Computed values

| Crystal | Space group | System | Functional | Remark | Result |
|---|---|---|---|---|---|
| cubic Co₄FeZr | F4̄3m | Al incorporated on the Fe sublattice (Al_Fe), site fraction 1/4 | HISS | - | DOS within ~0.4 eV of E_F 0.344 states/eV per atom; spin polarization ratio near the Fermi energy -12.87 %; total spin moment m_s of the cell 33.95 Bohr magnetons; highest spin moment of any atom 3.384 Bohr magnetons |
| Hf3Rh2In3 | P31m | neutral Rh-on-Hf antisite, 48-atom cell | AM05 | - | DOS within ~0.4 eV of E_F 0.487 states/eV per atom |
| monoclinic Mo₃Hf₂Ge₄ | P2₁/c | As incorporated on the Ge sublattice (As_Ge) (next to 1 Ge, 3 Hf and 5 Mo), site fraction 1/16 | DFT (PBEsol) | - | DOS within ~0.4 eV of E_F 0.627 states/eV per atom |
| cubic Al₂NiO₄ | Fd3̄m | - | DFT (r2SCAN) | doubtful: the cells may differ in a second way, such as a distortion that only some of them made, so their differences needn't come from the stated change | DOS within ~0.4 eV of E_F 0.430 states/eV per atom |
| AlNb₄C₃ MAX phase | - | - | AM05 | - | DOS within ~0.4 eV of E_F 0.313 states/eV per atom |
| Cu3Au-type SnNi₃ | - | Zr incorporated on the Sn sublattice (Zr_Sn), site fraction 1/8 | hybrid DFT (HSE06) | - | DOS within ~0.4 eV of E_F 0.381 states/eV per atom |
| Ba4Ag2O | P21/m | - | HISS | - | DOS within ~0.4 eV of E_F 0.578 states/eV per atom |
| hexagonal Au₅Ca | P6/mmm | Pd incorporated on the Au sublattice (Pd_Au) (8-fold site), site fraction 1/30 | OFR2 | doubtful | DOS within ~0.4 eV of E_F 0.338 states/eV per atom |